Simulation summary

Compound	System	Theory	Remark	Core-level N 1s binding-energy shift (relative to N bonded to 2 H and C in gaseous MeNH2, after adding the adsorbate-free surface's work function) [eV]
clean (010) face of orthorhombic NiSi (Pnma, shortest axis b)	N atom (bonded to 2 H and C, and to Si of the surface) of intact adsorbed MeNH2, coverage 0.89 per nm²	PBEsol ΔSCF on r2SCAN+rVV10 geometries	not checked against measurements; the thin slab distorts; the surface is metastable, as it has a lower form	0.57